Simulation summary

| Crystal | Case | Method | Remark | Isotropic component of the ¹⁷⁷Hf hyperfine tensor [MHz] | Axial hyperfine constant b of hafnium-177 with A∥ = a + 2b [MHz] |
|---|---|---|---|---|---|
| monoclinic HfO2 | N–N defect pair (N_i–N_i), charge +1, spin 1/2, about C1 symmetry, nucleus: Hf with 7 O at 2.08 to 2.30 Å and 1 N at 2.39 Å, 3.27 Å from the atom with the most spin | PBEsol on HSE06 geometries | this charge is never the stable one; the isotropic part lacks core polarization | -4.21 | 1.55 |